Computed values

MnPdAs (F-43m); r2SCAN+rVV10; volume: 17.5 Å³ per atom
CrAlSi (P4/mmm); r²SCAN; volume: 12.8 Å³ per atom
orthorhombic Ca2Zr3Ni5Sb5 (No. 44); GGA-PBE; volume: 20.2 Å³ per atom
Sr5Co2Fe2O11 (Immm); r2SCAN+U; volume: 13.3 Å³ per atom
triclinic K2B2O3S (No. 1); r2SCAN+rVV10; volume: 18.0 Å³ per atom
Ti3Ru3Ge2Si (P-62m); r²SCAN; volume: 14.6 Å³ per atom
MgCdS2 (F-43m); r²SCAN; volume: 24.0 Å³ per atom
tetragonal Sc2InCl2F5 (No. 139); r2SCAN+rVV10; volume: 19.1 Å³ per atom